DFT results

According to DFT (PBEsol), the band of the bend of CH bonded to two C (the 3rd highest in wavenumber of 6 such; 2 modes per cell) at the reacting site after the step O-H* + SiPh(OMe)3 → O-SiPh(OMe)2* + MeOH on a-SiO2 terminated by OH at an areal density of 4.1 nm⁻² (in-plane cell area of 1.5 nm²) (remark: not checked against measurements; one small patch, and a learned potential made the glass; the product may have lower forms) has an IR intensity per cell with the field normal to the surface of 14 km/mol.
At the HSE06 on r2SCAN geometries level, a Zn atom (neighbours O at 1.89, 2.08, 2.10 and 2.13 Å; nearest metal Zn at 3.02 Å; 4.87 Å from the defect) at an O vacancy (charge +1; the missing O was bonded to 2 In and 1 Zn; nearest metals In at 2.0 Å, In at 2.5 Å, Zn at 2.7 Å, Ga at 3.3 Å and In at 3.6 Å) in low-density amorphous InGaZnO4 (4.75 g/cm³) (remark: not checked against measurements; a learned potential made the glass; the isotropic part lacks core polarization; this form is never the stable one in HSE06) shows a Fermi contact term a_iso for ⁶⁷Zn of 10.1 MHz, a smallest-magnitude principal value of the ⁶⁷Zn hyperfine tensor of 9.5 MHz, an intermediate-magnitude principal value of the ⁶⁷Zn hyperfine tensor of 9.6 MHz and a largest-magnitude principal value of the ⁶⁷Zn hyperfine tensor of 11.0 MHz.